Simulation summary

DFT (r2SCAN) predicts that TaAl3 in I4/mmm (D022 structure, in compression along [110], other stresses relaxed) (remark: past the first instability in r2SCAN) has a stiffness of the softest long-wavelength acoustic wave (at 14% compressive strain) of 21.7 GPa, a stiffness of the softest long-wavelength acoustic wave (at 16% compressive strain) of 3.0 GPa, a stiffness of the softest long-wavelength acoustic wave (at 18% compressive strain) of -18.0 GPa, a stiffness of the softest long-wavelength acoustic wave (at 20% compressive strain) of -43.9 GPa and a stiffness of the softest long-wavelength acoustic wave (at 30% compressive strain) of -259.2 GPa.
DFT (r2SCAN) gives cubic AlAs in No. 216 (under [221] uniaxial tensile stress) a stiffness of the softest long-wavelength acoustic wave (at 17.5% tensile strain) of 9.5 GPa.